Calculated properties

According to DD-r2SCANH with spin-orbit coupling, Li3GaAl2O6 (C2/m) has an excess of the least direct gap over the band gap by DD-r2SCANH of 0.26 eV.

At the DD-r2SCANH with spin-orbit coupling level, AgReO4 (I41/a) shows an excess of the least direct gap over the band gap by DD-r2SCANH of 0.12 eV.

At the DD-r2SCANH with spin-orbit coupling level, monoclinic Rb2KScF6 shows an excess of the least direct gap over the band gap by DD-r2SCANH of 0.02 eV.

At the DD-r2SCANH with spin-orbit coupling level, Li2PtS2 (Immm) shows an excess of the least direct gap over the band gap by DD-r2SCANH of 0.43 eV.

At the DD-r2SCANH with spin-orbit coupling level, γ-CuBr (F-43m) shows an excess of the least direct gap over the band gap by DD-r2SCANH of 0.00 eV.

According to DD-r2SCANH with spin-orbit coupling, orthorhombic Ba2TaO3N (Immm) has an excess of the least direct gap over the band gap by DD-r2SCANH of 0.00 eV.

At the DD-r2SCANH with spin-orbit coupling level, α-MoTe2 shows an excess of the least direct gap over the band gap by DD-r2SCANH of 0.07 eV.

At the DD-r2SCANH level, orthorhombic LiAlS2 (Pna2_1) shows an excess of the least direct gap over the band gap by DD-r2SCANH of 0.13 eV.

At the DD-r2SCANH with spin-orbit coupling level, tetragonal KAuCl2 (I4/mcm) shows an excess of the least direct gap over the band gap by DD-r2SCANH of 0.79 eV.

According to DD-r2SCANH with spin-orbit coupling, Ba3CaTa2O9 (P-3m1) has an excess of the least direct gap over the band gap by DD-r2SCANH of 0.15 eV.

At the DD-r2SCANH with spin-orbit coupling level, KAs4O6Br (P6/mmm) shows an excess of the least direct gap over the band gap by DD-r2SCANH of 0.26 eV.

According to DD-r2SCANH with spin-orbit coupling, Lu2NbO5(OH) (Pc) has an excess of the least direct gap over the band gap by DD-r2SCANH of 0.21 eV.

At the DD-r2SCANH with spin-orbit coupling level, tetragonal Rb2Li4Te3 (I4/mmm) shows an excess of the least direct gap over the band gap by DD-r2SCANH of 0.04 eV.

At the DD-r2SCANH with spin-orbit coupling level, SrCdSbH (P4/nmm) shows an excess of the least direct gap over the band gap by DD-r2SCANH of 0.00 eV.

At the DD-r2SCANH with spin-orbit coupling level, hexagonal Na4Cu4Se3S (P6_3/mmc) shows an excess of the least direct gap over the band gap by DD-r2SCANH of 0.00 eV.

At the DD-r2SCANH with spin-orbit coupling level, rhombohedral Sr3Ge2O4Te3 (R3m) shows an excess of the least direct gap over the band gap by DD-r2SCANH of 0.00 eV.

According to DD-r2SCANH with spin-orbit coupling, orthorhombic BiTaO4 (Pnna) has an excess of the least direct gap over the band gap by DD-r2SCANH of 0.00 eV.

According to DD-r2SCANH with spin-orbit coupling, rhombohedral double perovskite Ba2BiSbO6 has an excess of the least direct gap over the band gap by DD-r2SCANH of 1.12 eV.

At the DD-r2SCANH with spin-orbit coupling level, rhombohedral NaBi(BO3)2 (R-3) shows an excess of the least direct gap over the band gap by DD-r2SCANH of 0.50 eV.

At the DD-r2SCANH with spin-orbit coupling level, Lu2WO6 (P2/c) shows an excess of the least direct gap over the band gap by DD-r2SCANH of 0.00 eV.

According to DD-r2SCANH with spin-orbit coupling, rhombohedral Li2ZrTeO6 (R3) has an excess of the least direct gap over the band gap by DD-r2SCANH of 0.35 eV.

At the DD-r2SCANH with spin-orbit coupling level, triclinic Sr3P4O13 (P1) shows an excess of the least direct gap over the band gap by DD-r2SCANH of 0.02 eV.

At the DD-r2SCANH with spin-orbit coupling level, rhombohedral CaSb2F12 (R-3) shows an excess of the least direct gap over the band gap by DD-r2SCANH of 0.00 eV.

According to DD-r2SCANH with spin-orbit coupling, monoclinic Ba3Bi2TeO9 (C2) has an excess of the least direct gap over the band gap by DD-r2SCANH of 0.04 eV.